compound	space group	method	remark	theoretical energy band gap [eV]	observed
orthorhombic AcH5Os	Cmcm	DFT-HSE06	-	2.63	-
orthorhombic Ac2FeMnO6	Cmmm	DFT-HSE06	-	2.45	-
monoclinic NiPtY2	P21/m	DFT-r2SCAN	-	0.00	-
tetragonal Cs2S4U	I4/mmm	DFT-HSE06	-	1.40	-
monoclinic Ag2Na2NpTe4	C2/m	DFT-HSE06	-	0.58	-
orthorhombic BeCdS2	Pmc21	DFT-HSE06	-	3.25	-
orthorhombic GeRh3Y4	Pmm2	DFT-r2SCAN	-	0.00	-
Y5CuW8O32	C2	DFT-HSE06	-	1.95	-
monoclinic AgNiSe3	C2/m	DFT-r2SCAN	-	0.00	-
Mg3Nb2O8	Cmce	DFT-HSE06	-	6.11	-
trigonal As2Cu2Hf	P-3m1	DFT-HSE06	-	0.00	-
corundum-type S3Tm2	-	DFT-HSE06	4f levels left out	3.48	S3Tm2 (cubic): band gap = 2.43 eV
monoclinic Br8InK2Np	P2/m	DFT-HSE06	-	2.22	-
K4PdPtAs2	C2/m	DFT-HSE06	-	0.00	-
monoclinic Hf2N4TaZr	P2/m	DFT-r2SCAN	-	0.00	-
monoclinic C15H18ClNO4S	P21	DFT-HSE06	-	4.96	-
Ni(SeO3)2	P21/c	DFT-HSE06	-	2.33	-
Mn2Pd7Au2	Imm2	DFT-r2SCAN	-	0.00	-
trigonal N3Pm2Pr	P-3m1	DFT-r2SCAN	4f levels left out	0.13	-
triclinic Cl6HPdRb	P-1	DFT-HSE06	-	2.06	-
monoclinic Au3RuZn6	P21/m	DFT-r2SCAN	-	0.00	-
orthorhombic BF8N	Pbcm	r2SCAN+rVV10	-	4.92	-
tetragonal Bi2Pd7	P42/mnm	DFT-r2SCAN	-	0.00	-
tetragonal BBe3Co4	P4/mmm	DFT-r2SCAN	-	0.00	-